Calculated properties

When an orthorhombic CuTe(001)/orthorhombic HfSi(001) stack is calculated with r²SCAN+rVV10, the work of separation is 1.67 J m-2, the shortest nearest-neighbour distance across the interface is 2.56 angstrom and the ΔΦ (CuTe relative to HfSi) is 0.96 eV.
We ran r²SCAN+rVV10 on an orthorhombic LaFeO3(110)/orthorhombic AlInN2(010) [wurtzite (10-10)] stack and found that its work of separation is 1.62 J m-2, its shortest nearest-neighbour distance across the interface is 2.03 angstrom and its interfacial dipole is -0.66 eV.